* MgCl2 (0001) on AgScO2 (01-12): r2SCAN+rVV10 with HSE06 band edges band offset VBM(MgCl2) − VBM(AgScO2) -3.26 eV, band offset CBM(MgCl2) − CBM(AgScO2) 0.223 eV
* Al (111) deposited on CdO (100): r2SCAN+rVV10 (remark: this method failed a lab check: work of separation) work of separation (WoS) 1.63 J m⁻²
* Mg2Zn2InNS4 (space group Pca21), (010) surface: r2SCAN meta-GGA VBM depth below vacuum 6.8 eV
* film of Sr on In2AsP (001): r2SCAN meta-GGA interface energy E_int -3.61 J m⁻²
* BaHfN2 (001) on BaTe3 (001): r2SCAN+rVV10 with HSE06 band edges band offset VBM(BaHfN2) − VBM(BaTe3) 0.817 eV, band offset CBM(BaHfN2) − CBM(BaTe3) 1.58 eV
* ZnSiAs2 (100) on K2HgO2 (001): r2SCAN+rVV10 with HSE06 band edges band offset VBM(ZnSiAs2) − VBM(K2HgO2) -0.563 eV, band offset CBM(ZnSiAs2) − CBM(K2HgO2) -2.16 eV
* Fm-3m SrCl2(111) on R-3c Al2O3(0001): r2SCAN+rVV10 work of separation (WoS) 0.765 J m⁻², shortest film–substrate distance 2.33 Å, interface dipole potential -0.557 eV
* Lu2Zr4Ga3N3 (space group Cmcm), partner: Cu(111): r2SCAN+rVV10 work of adhesion to Cu(111) (r2SCAN+rVV10) 3.96 J m⁻², ratio of work of adhesion to work of cohesion for the interface with Cu(111) (DFT, r2SCAN+rVV10) 1.06
* Zr (0001) deposited on hexagonal Si3N4 (10-10): r2SCAN+rVV10 shortest film–substrate distance 2.11 Å, interface dipole potential -0.545 eV
* Y5Si3 (10-10) deposited on PdCoO2 (01-12), coincidence cell 3: r2SCAN+rVV10 work of separation (WoS) 3.28 J m⁻², shortest film–substrate distance 2.14 Å, work function difference (Y5Si3 minus PdCoO2) -2.10 eV
* PbF2 (110) deposited on SrBi2O4 (100): r2SCAN+rVV10 work of separation (WoS) 0.399 J m⁻², shortest film–substrate distance 2.90 Å, interface dipole potential 0.502 eV
* I-42d AgInS2(101) on R-3m TlBiS2(0001): r2SCAN+rVV10 with HSE06 band edges band offset VBM(AgInS2) − VBM(TlBiS2) -1.63 eV, band offset CBM(AgInS2) − CBM(TlBiS2) -0.577 eV
* In0.3125Ga0.6875As0.125Sb0.875/In0.0625Al0.9375As0.5625Sb0.4375 heterojunction on GaSb(001): HSE06 with spin–orbit coupling band offset CBM(In0.0625Al0.9375As0.5625Sb0.4375) − CBM(In0.3125Ga0.6875As0.125Sb0.875) 0.394 eV, band offset VBM(In0.3125Ga0.6875As0.125Sb0.875) − VBM(In0.0625Al0.9375As0.5625Sb0.4375) 0.557 eV, calculated E_g(In0.3125Ga0.6875As0.125Sb0.875) 0.333 eV, calculated E_g(In0.0625Al0.9375As0.5625Sb0.4375) 1.28 eV
* Si (111) on ZnO (0001)A, coincidence cell 2: r2SCAN+rVV10 with HSE06 band edges band offset VBM(Si) − VBM(ZnO) 1.10 eV, band offset CBM(Si) − CBM(ZnO) -0.304 eV [experimental value: the interface of ZnO with Si: valence band offset = 3.37 eV (Si's edge is the higher, film, B-doped hydrogenated microcrystalline Si on Al-doped ZnO, corrected for band bending, hard X-ray photoelectron spectroscopy)]
* HfSSe on MoSeTe: HSE06 with r2SCAN's spin-orbit shift (remark: unreliable, as it has next to no gap) calculated E_g(MoSeTe) 1.59 eV, calculated E_g(HfSSe) 1.41 eV
* PtTe (0001) deposited on CdBr2 (0001): r2SCAN+rVV10 shortest film–substrate distance 3.87 Å, interface dipole potential 0.124 eV
* Fm-3m Au(111) on R-3m CdCl2(0001): r2SCAN+rVV10 shortest film–substrate distance 3.30 Å, interface dipole potential 0.489 eV
* Ti3W on amorphous Al2O3: r2SCAN with HSE06 band edges (remark: a learned potential made the glass; doubtful) Schottky barrier Φ_p 4.67 eV
* AlN (10-10) with a TiB2 (0001) overlayer, coincidence cell 3: r2SCAN+rVV10 with HSE06 band edges (remark: this method failed a lab check: a barrier's change between two metals on one substrate) Schottky barrier Φ_n 2.36 eV, Schottky barrier Φ_p 3.29 eV
* Ni (001)/Nb2O5 (110): r2SCAN+rVV10 separation between the metal and substrate slabs 1.53 Å
* NaBr (110) deposited on Ge3N4 (10-10): r2SCAN+rVV10 work of separation (WoS) 1.03 J m⁻², shortest film–substrate distance 2.30 Å, interface dipole potential -0.404 eV
* GaF3 (01-12) on Zr3GeO8 (001): r2SCAN+rVV10 with HSE06 band edges band offset VBM(GaF3) − VBM(Zr3GeO8) -2.62 eV, band offset CBM(GaF3) − CBM(Zr3GeO8) -0.572 eV
* Cmcm InVO4(010) on P42/mnm TiO2(110): r2SCAN+rVV10 work of separation (WoS) 0.665 J m⁻², shortest film–substrate distance 2.04 Å, interface dipole potential 0.191 eV
* film of TiGe2 on InP (110): r2SCAN with HSE06 band edges (remark: this method failed a lab check: a barrier's change between two contacts on one III–V crystal; this method failed a lab check: a barrier's change between two nitrides or other such compounds on Si or Ge) Schottky barrier Φ_n 0.192 eV, Schottky barrier Φ_p 1.14 eV
* La2O2Br (space group I4/mmm): r2SCAN+rVV10 (remark: the crystal is unstable) energy liberated by reaction with solid Al 2.24 eV per Al atom
* NaCl (110) on SiGe (110), coincidence cell 2: r2SCAN+rVV10 with HSE06 band edges band offset VBM(NaCl) − VBM(SiGe) -4.01 eV, band offset CBM(NaCl) − CBM(SiGe) 1.66 eV
* trigonal SiO2 (01-11) with an Au (110) overlayer: r2SCAN+rVV10 with HSE06 band edges (remark: this method failed a lab check: a barrier's change between two metals on one substrate) Schottky barrier Φ_n 4.31 eV, Schottky barrier Φ_p 3.56 eV [experimental value: Au on SiO2 (amorphous): Schottky barrier for electrons = 3.94 eV (film, 298 K, photoemission)]
* NiTi2Te6(0001) surface (space group P-3m1), non-spin-polarized: r2SCAN meta-GGA workfunction 4.9 eV
* NiGe (001) deposited on AlGaN2 (100) [wurtzite (11-20)]: r2SCAN+rVV10 (remark: this method failed a lab check: work of separation) work of separation (WoS) 2.03 J m⁻²
* KF (100) deposited on tetragonal ZrO2 (100), coincidence cell 2: r2SCAN+rVV10 work of separation (WoS) 0.741 J m⁻², shortest film–substrate distance 2.13 Å, interface dipole potential -2.06 eV
* Zn0.3125Cd0.6875Se/Zn0.5Mg0.5Se on InP(001): HSE06 with spin–orbit coupling band offset CBM(Zn0.5Mg0.5Se) − CBM(Zn0.3125Cd0.6875Se) 0.801 eV, band offset VBM(Zn0.3125Cd0.6875Se) − VBM(Zn0.5Mg0.5Se) 0.406 eV, calculated E_g(Zn0.3125Cd0.6875Se) 1.56 eV, calculated E_g(Zn0.5Mg0.5Se) 2.76 eV
* HfTaC (space group R-3m): r2SCAN meta-GGA magnetic moment 0.0 μB per atom